crystal & space group & case & theory & remark & result \\
\hline
monoclinic (P21/c) ZrO2 with Gd on 6.25% of the cation sites, Sc on 6.25% of the cation sites and compensating vacancies on 3.12% of the O sites & - & stress-free, one quasi-random Zr28Gd2Sc2O62 cell & DFT-HSE06 & not checked against measurements & mean optical dielectric constant 4.39 \\
beta-Si3N4 & P63/m & Ge on Si's site next to interstitial O, charge -1, spin 1/2, about C1 symmetry, nucleus: N with 3 Si at 1.74 to 1.75 Å, 2.54 Å from the atom with the most spin & r²SCAN on HSE06 geometries & this charge is never the stable one & C$_Q$(¹⁴N) -2.33 MHz; Voronoi atomic spin population ρ 0.058 electrons \\
aqueous cleavage of the P-O bond of PO(OH)2-OSi(OH)3 (a cluster model of phosphosilicate glass) by HF with H3O⁺ & - & reactants plus 3 explicit H2O, preformed etchant complex conc. 1 M, associative mechanism & ωB97M-V/SMD//B3LYP-D4 & this method missed its lab check & ΔE‡_elec(gas) contribution to ΔG‡ (25 °C) -59.8 kJ/mol; continuum solvation term of the activation Gibbs energy ΔG‡ at 25 °C 80.3 kJ/mol; ΔZPE term of the free-energy barrier ΔG‡ at 25 °C 14.7 kJ/mol; thermal enthalpy correction to ΔG‡ (excluding ZPE) at 25 °C -2.0 kJ/mol; entropic component of the activation free energy (−TΔS, 25 °C) 60.3 kJ/mol \\
bond-breaking step SiH(CH$_3$)$_3$* → Si(CH$_3$)$_3$* + H* on silicon-precovered ruthenium (0001), 11.8 Si nm⁻² & - & A = 1.02 nm² & optB88-vdW//rev-vdW-DF2 & the same calculation in rev-vdW-DF2 missed its lab check on clean surfaces' barriers; the surface itself rearranges; counts from the reactant's rearranged layer; the clean surface's value is doubtful & coverage-induced shift of the transition-state energy from its clean-surface value, both relative to the gas phase 0.14 eV \\